compound	system	method	remark	intensity-weighted band centre (harmonic) [1/cm]
α-cristobalite SiO2(101) with 4.9 single silanols per nm²	band of the bend of OH bonded to Si (mixed with the Si-O stretch of OH bonded to Si; motion of the slab's own bonds; 2 modes per cell) at the reacting site before the step O-H* + SiMe3(NC4H8) → O-SiMe2(NC4H8)* + CH4, 1.6 nm² cell	rev-vdW-DF2	such values missed their lab check in r2SCAN+rVV10	976